Simulation summary

r²SCAN+rVV10+SOC predicts that K substituting for Ba in BaMnAl3 in Pm-3m (1 in 8) has a substitutional energy of 1.42 eV.
PET-MAD-S 1.6 (machine-learned potential) predicts that monoclinic Cd₃Mg₂Se₂Te₃ in Cm has an E_form of -0.89 eV/atom.
PET-MAD-S 1.6 (machine-learned potential) gives a lead-for-yttrium substitution in rhombohedral ScYCS in R3m (1 in 13) a substitutional energy of 3.92 eV.
r2SCAN meta-GGA predicts that tetragonal Zn₂NiFe in P4/mmm has a magnetic moment per atom of 0.63 Bohr magnetons per atom.